First-principles data

crystal; space group; case; theory; result
CoTiGe; P-62m; -3.6% [11-20] uniaxial strain; PBEsol; net magnetization 0.00 μ_B/atom
Bi3AuFe; P2_1/m; -; PBEsol; "spin polarisation in the vicinity of the Fermi level -20.57 %; G_VRH 21.13 GPa; Young's modulus (Voigt–Reuss–Hill average) 57.07 GPa; max. atomic spin moment ms 1.987 μ_B; VRH Poisson's ratio 0.350; longitudinal sound velocity vl (polycrystalline) 2.752 km/s"
PtRu; P4/mmm; keeping the CoPt lattice; mBEEF; "near-Fermi-level density of states (DOS, window half-width ≈ 0.2 eV) 1.115 states/eV per atom; mean Fermi velocity ⟨vF⟩ 5.855 10⁵ m/s"
CuAuCo; P3m1; +3% (11-20) biaxial strain, out-of-plane dimension fixed; r2SCAN; "near-Fermi-level density of states (DOS, window half-width ≈ 0.2 eV) 0.692 states/eV per atom; mean Fermi velocity ⟨vF⟩ 4.230 10⁵ m/s; spin polarisation in the vicinity of the Fermi level -60.49 %; max. atomic spin moment ms 2.101 μ_B; energy difference ΔE with respect to the unstrained lattice 24.25 meV per atom; avg. in-plane stress (+ = tension) 8.691 GPa"